Computed values

Formula & Symmetry & Case & Theory & Remark & Result \\
\hline
V5P3 & P63/mcm, no. 193 & neutral vanadium interstitial, in the phosphorus-rich limit, using a cell of 32 atoms & DFT-HSE06 & doubtful: it includes the strain energy of another functional's geometry & ΔEf 3.00 eV \\
ZrPdIn2 & - & slab cut parallel to the (001) plane, ~10 Å thick, indexed on the ordered crystal's axes, outermost In replaced by Ga & DFT-PBEsol & - & work function 4.26 eV \\